Formula & Symmetry & Case & Functional & Result \\
\hline
ZrS₂ (zirconium disulfide) & P6₃/mmc, #194 & nanosheet, 1 layer & PBE+D3(BJ) & formation energy -1.41 eV per atom \\
Li₃Al₂GaO₆ & C2/m, #12 & - & LDA (VWN) & hole mass (harmonic mean over directions) 1.357 m_e \\